DFT results

| formula | symmetry | system | functional | result | measured |
|---|---|---|---|---|---|
| Cs2SiSe4 | C2/m | - | r2SCAN | crystal density 3.96 g/cc; formation energy ΔE_cp relative to the most competing phases -24 meV/atom; atomization energy per atom 3.35 eV/atom | - |
| EuSeO3 | P-1 | - | r2SCAN | crystal density 5.28 g/cc; atomization energy per atom 4.61 eV/atom | - |
| LiSn2Te3 | R-3m | no spin | r2SCAN | crystal density 5.91 g/cc; atomization energy per atom 2.94 eV/atom; N(E_F) 0.457 per eV per atom | - |
| NaReO4 | Cmcm | - | r2SCAN | crystal density 4.64 g/cc; formation energy ΔE_cp relative to the most competing phases 14 meV/atom; atomization energy per atom 5.30 eV/atom | NaReO4 (I41/a): density = 5.24 g/cm³ |